Computed values

* silicon (space group Fd-3m, No. 227), manganese on the silicon site at the undissociated 60° dislocation, Burgers vector 1/2⟨110⟩, line along ⟨110⟩, glide plane (111), core structure: glide set, with a 5/7 ring and its core atoms paired along the line, one defect per 15.4 Å of line: r²SCAN (remark: not checked against measurements) ε(+1/0) − E$_{VBM}$ in the bulk 0.17 eV, ε(0/-1) − E$_{VBM}$ in the bulk 0.51 eV
* silicon carbide (space group F-43m, No. 216), magnesium on the silicon sublattice at the C-core 90° Shockley partial dislocation, Burgers vector 1/6⟨112⟩, line along ⟨110⟩, glide plane (111), core structure: glide set, with the double-period reconstruction, one defect per 12.3 Å of line: r²SCAN (remark: not checked against measurements) charge transition level ε(0/-1) at the dislocation core, relative to the bulk VBM 0.91 eV, charge transition level ε(-1/-2) at the dislocation core, relative to the bulk VBM 1.40 eV, ε(+1/0) − E$_{VBM}$ in the bulk 0.21 eV, ε(0/-1) − E$_{VBM}$ in the bulk 0.53 eV, ε(-1/-2) − E$_{VBM}$ in the bulk 1.00 eV
* aluminum antimonide (space group F-43m, No. 216), V_Sb defect at the 30° Shockley partial with Sb core, Burgers vector 1/6⟨112⟩, line along ⟨110⟩, glide plane (111), core structure: glide set, with its core atoms paired along the line, one defect per 17.5 Å of line: r²SCAN (remark: not checked against measurements; includes the potential of a charged line, which depends on the cell) charge transition level ε(+1/-1) at the dislocation core, relative to the bulk VBM 0.18 eV